Computed values

CaSnB$_{2}$S$_{6}$ (#148) / DFT-r2SCAN / volume: 21 Å³/atom
La$_{2}$AlSi (#26) / DFT-r2SCAN / volume: 28 Å³/atom